Task: estimate the r2SCAN meta-GGA result for Ca2Lu2TaN5 (C2).
Answer: net spin moment 0.00 Bohr magnetons per atom

Q: What does HSE06 hybrid DFT give for monoclinic MgMo2O7 (No. 14)?
A: The net spin moment is 0.00 Bohr magnetons per atom.

Q: What does r2SCAN meta-GGA give for rhombohedral LaSm2Th4N7 (No. 166) (remark: 4f moments left out)?
A: The net spin moment is 0.00 Bohr magnetons per atom.

Task: estimate the r2SCAN meta-GGA result for cubic MnCoNiSi (No. 216).
Answer: net spin moment 1.47 Bohr magnetons per atom

Task: estimate the r2SCAN meta-GGA result for TaNi2Te2 (P-3m1) (remark: the magnetic order is undecided).
Answer: net spin moment 0.00 Bohr magnetons per atom

Q: What does r2SCANh give for orthorhombic YbMgB24C4 (No. 44)?
A: The net spin moment is 0.00 Bohr magnetons per atom.

Task: estimate the r2SCAN+rVV10 result for tetragonal LaIr2CdBi2 (No. 115).
Answer: net spin moment 0.00 Bohr magnetons per atom

Task: estimate the GGA-PBEsol result for trigonal In3S4 (No. 156).
Answer: net spin moment 0.00 Bohr magnetons per atom

Task: estimate the vdW-DF-cx result for rhombohedral Bi2Te3 (R-3m).
Answer: net spin moment 0.00 Bohr magnetons per atom

Q: What does r2SCAN+rVV10 give for hexagonal KZnAs (No. 194)?
A: The net spin moment is 0.00 Bohr magnetons per atom.

Task: estimate the r2SCAN meta-GGA result for rhombohedral ordered TaFe2Ga0.5Al0.5 (No. 166).
Answer: net spin moment 0.00 Bohr magnetons per atom

Q: What does r2SCAN meta-GGA give for InAlN2 (P-4m2)?
A: The net spin moment is 0.00 Bohr magnetons per atom.

Task: estimate the r2SCAN meta-GGA result for monoclinic Cu2HgGeSeS3 (No. 8).
Answer: net spin moment 0.00 Bohr magnetons per atom

Q: What does r2SCAN meta-GGA give for orthorhombic Cr3Al2Ge4 (No. 59) (remark: the magnetic order is undecided)?
A: The net spin moment is 0.78 Bohr magnetons per atom.

Q: What does r2SCAN meta-GGA give for rhombohedral Rh3Ir5Sb8Se6S2 (No. 146)?
A: The net spin moment is 0.00 Bohr magnetons per atom.

Task: estimate the r2SCAN+rVV10 result for orthorhombic Sr3NiO4 (No. 62).
Answer: net spin moment 0.00 Bohr magnetons per atom

Q: What does r2SCAN+rVV10 give for monoclinic Sb4As3Se (No. 6)?
A: The net spin moment is 0.00 Bohr magnetons per atom.

Q: What does r2SCAN meta-GGA give for tetragonal TiTa4Al3 (No. 140)?
A: The net spin moment is 0.00 Bohr magnetons per atom.

Task: estimate the r2SCAN meta-GGA result for tetragonal V5Si3 (No. 140).
Answer: net spin moment 0.00 Bohr magnetons per atom

Task: estimate the r2SCAN meta-GGA result for orthorhombic In6Ga (No. 57).
Answer: net spin moment 0.00 Bohr magnetons per atom

Q: What does r2SCAN meta-GGA give for trigonal LaGa2AlN4 (No. 152)?
A: The net spin moment is 0.00 Bohr magnetons per atom.

Q: What does r2SCAN meta-GGA give for rhombohedral Li7I6Br (No. 146)?
A: The net spin moment is 0.00 Bohr magnetons per atom.

Task: estimate the r2SCAN meta-GGA result for orthorhombic Be3MoN4 (No. 31).
Answer: net spin moment 0.00 Bohr magnetons per atom

Q: What does r2SCAN meta-GGA give for orthorhombic Fe2Ga (No. 71)?
A: The net spin moment is 1.69 Bohr magnetons per atom.

Task: estimate the GGA-PBEsol result for Hf2Pt2InSb (P-4m2).
Answer: net spin moment 0.00 Bohr magnetons per atom

Task: estimate the r2SCAN meta-GGA result for orthorhombic Bi2SiO5 (No. 36).
Answer: net spin moment 0.00 Bohr magnetons per atom

Task: estimate the vdW-DF-cx result for monoclinic HfNb3S8 (No. 10).
Answer: net spin moment 0.00 Bohr magnetons per atom

Task: estimate the r2SCAN+rVV10 result for orthorhombic MgGe2B12 (No. 74).
Answer: net spin moment 0.00 Bohr magnetons per atom

Task: estimate the r2SCAN meta-GGA result for orthorhombic TaTe (No. 62).
Answer: net spin moment 0.00 Bohr magnetons per atom

Q: What does r2SCAN meta-GGA give for rhombohedral Ba4Zr2SnTeO12 (No. 146)?
A: The net spin moment is 0.00 Bohr magnetons per atom.

Task: estimate the r2SCAN meta-GGA result for tetragonal BaTaN2 (No. 129) (remark: the magnetic order is undecided).
Answer: net spin moment 0.10 Bohr magnetons per atom

Task: estimate the HSE06 hybrid DFT result for cubic Li2Ba2(SO4)3 (No. 198).
Answer: net spin moment 0.00 Bohr magnetons per atom